Computed values

1. cubic Ge5Sb3 (Pm-3m): HSE06 ΔE_f 0.29 eV atom⁻¹
2. monoclinic In2Al2N3P (Pm), neutral In_Al (site 2 of 4), 32 atoms/cell: r2SCAN mean outward NN displacement Δr around the defect 0.199 angstrom, maximum displacement of a host atom from its unrelaxed position 0.215 angstrom
3. tetragonal LaNiO2 (P4/mmm): HISS density of states N(E) averaged over approximately E_F ± 0.4 eV 0.038 states/eV per atom, spin polarization ratio near the Fermi energy 64.97 %, largest atomic spin magnetic moment 1.000 μB
4. orthorhombic Mg3Ga (Cmcm): vdW-DF3-opt1 density of states N(E) averaged over approximately E_F ± 0.4 eV 0.329 states/eV per atom
5. trigonal PtNi3Cu2Al4 (P3m1), (11-20) surface, 8.0 Å thin film: r2SCAN surface energy σ 1.65 J/m²
6. monoclinic Ag3TeS3 (P21/m), neutral Te_Ag (5-fold site), 28-atom supercell, elemental reference states: LDA (remark: doubtful: it includes the strain energy of another functional's geometry) energy of formation 0.14 eV
7. tetragonal TaMo3 (P4/nmm), W_Ta, sublattice concentration 1/8: PBEsol density of states N(E) averaged over approximately E_F ± 0.4 eV 0.499 states/eV per atom
8. Chevrel phase PuMo6Se8 (R-3): HSE06 largest atomic spin magnetic moment 4.920 μB